Computed values

At the PW91 level, Al7Cu (#65) shows an electronic density of states near the Fermi level (within about 0.4 eV) of 0.372 states/eV per atom.